Computed values

PBEsol on HSE06 geometries predicts that a complex of hydrogen in an interstitial position and fluorine in an interstitial position in monoclinic HfO2 (charge +1, spin 1/2, about C1 symmetry, nucleus: Hf with 7 O at 2.07 to 2.20 Å, 2.17 Å from the atom with the most spin) (remark: the isotropic part lacks core polarization) has an isotropic ¹⁷⁷Hf hyperfine coupling a of -16.4 MHz and an axial ¹⁷⁷Hf hyperfine coupling b (A∥ = a + 2b) of -0.62 MHz.